First-principles data

According to r²SCAN, Ba2PdAuAl4 [Amm2] has an absorption of a small sphere in water (400 to 700 nm) of 23 μm²/μm³ and an absorption of a small sphere in water (700 to 1350 nm) of 8.0 μm²/μm³.